{"formula": "Mg3Pd2PtIn3", "sg": "No. 189", "xc": "DFT (r2SCAN)", "EFG V_zz (Pt) [×10²¹ V/m²]": 17.3, "asymmetry parameter η of the Pt EFG tensor": 0.00}
{"formula": "Ba4Ag", "sg": "No. 125", "xc": "DFT (r2SCAN)", "EFG V_zz (Ba) [×10²¹ V/m²]": 3.28, "asymmetry parameter η of the Ba EFG tensor": 0.89, "Ba quadrupolar coupling magnitude [MHz]": 18.7, "highest Ba NQR frequency [MHz]": 10.5, "EFG V_zz (Ag) [×10²¹ V/m²]": -2.22, "asymmetry parameter η of the Ag EFG tensor": 0.01}